Simulation summary

crystal; space group; theory; result
GdUTe6; Amm2; r²SCAN+rVV10; "electrons per atom (filled shells, Te 5s) 1.8; band centre from the Fermi level (filled shells, Te 5s) -11.26 eV; electrons per atom (filled shells, Te 5p) 4.2; band centre from the Fermi level (filled shells, Te 5p) -2.92 eV"
Zn2Ag9La3; Immm; r²SCAN; formation energy -0.23 eV per atom
Tl8TeCl6; R-3; r²SCAN+rVV10; "band centre from the valence band top (filled shells, Te 5p) -1.02 eV; electrons per atom (filled shells, Cl 3p) 5.4; band centre from the valence band top (filled shells, Cl 3p) -2.99 eV"
OsSr3NaO6; R-3c; r²SCAN; "mean Bader basin volume (Na) 7.9 Å³; mean Bader basin volume (Sr) 16.6 Å³; mean Bader basin volume (Os) 10.5 Å³; mean Bader basin volume (O) 14.6 Å³"
NpMg2Li3O6; C2/m; r²SCAN; mean electron effective mass 9.00 electron masses
La5IrGe2; Pbam; r²SCAN; volume 29.4 Å³ per atom
Sc6GeAs5; C2/m; r²SCAN; "interband ε2 (3 eV) 12; interband ε2 (5 eV) 8.0"
CrLa3Se6; Pnnm; r²SCAN+rVV10; "energy above hull 14 meV/atom; cohesive energy 5.24 eV/atom; density 6.18 g/cm³"
Co3Cu3Se8; R-3m; r²SCAN; "nearest neighbours (Co–Se) 2.37 Å; nearest neighbours (Cu–Se) 2.37 Å"
CeTlRbCl6; P-31c; r²SCAN+rVV10; "field gradient Vzz (Rb) 2.32 ×10²¹ V/m²; field gradient's asymmetry (Rb) 0.00; quadrupole coupling size (Rb) 7.49 MHz; highest NQR line (Rb) 3.75 MHz; field gradient Vzz (Tl) 7.72 ×10²¹ V/m²; field gradient's asymmetry (Tl) 0.00"
In5Co2Sr; Immm; r²SCAN; "quadrupole coupling size (Co) 30.5 MHz; highest NQR line (Co) 6.16 MHz"
Y6Sr2BaO12; P-6; r²SCAN; "computed least direct gap slope with log volume -6.21 eV; hydrostatic bulk modulus 120 GPa"
MnV5P6O24; P1; r²SCAN+U; "nearest neighbours (P–O) 1.49 Å; nearest neighbours (V–O) 1.83 Å; nearest neighbours (Mn–O) 2.01 Å"
ZnCuZr; P-6m2; r²SCAN; "reflectance (450 nm) 55 %; reflectance (550 nm) 66 %; reflectance (633 nm) 67 %; reflectance (650 nm) 67 %"
GaMgLaCa; F-43m; r²SCAN; "shear modulus 26.1 GPa; Young's modulus 64.2 GPa; Poisson ratio 0.23; density 4.07 g/cm³; hydrostatic bulk modulus 39.8 GPa; universal anisotropy index 0.93"
CrV; Pm-3m; r²SCAN; "electrons per atom (filled shells, V 3d) 3.9; band centre from the Fermi level (filled shells, V 3d) -1.56 eV; electrons per atom (filled shells, Cr 3d) 5.2; band centre from the Fermi level (filled shells, Cr 3d) -1.59 eV"
Bi5Rh2Mg4; P2/m; r²SCAN; "permittivity at 633 nm (ε1) -12; permittivity at 633 nm (ε2) 17"
Sr2CrTaO6; Fm-3m; r²SCAN+U; formation energy -3.21 eV per atom
MnSc2C2; C2/m; r²SCAN; formation energy -0.48 eV per atom
Bi3Y6SbSe2; C2/m; r²SCAN+rVV10; states at Fermi level with spin-orbit coupling 0.32 per eV per atom
Tl3Mg2CoF9; P-3m1; r²SCAN+U; mean spins with what they induce (Co) 3 μB
InIr; C2/m; r²SCAN; "electrons per atom (filled shells, Ir 5d) 8.1; band centre from the Fermi level (filled shells, Ir 5d) -2.52 eV; electrons per atom (filled shells, In 5s) 1.1; band centre from the Fermi level (filled shells, In 5s) -6.41 eV; electrons per atom (filled shells, In 5p) 2.0; band centre from the Fermi level (filled shells, In 5p) -3.96 eV"
Pd8ScSb2; C2/m; r²SCAN; "interband ε2 (3 eV) 14; interband ε2 (5 eV) 7.2"
CaCd2Cl6; R3; r²SCAN+rVV10 shifted to the HSE06 gap; "refractive index at long wavelengths 1.79; electronic permittivity 3.20; refractive index at 589 nm 1.82; birefringence at long wavelengths 0.002; birefringence at 589 nm 0.002; Abbe number 37"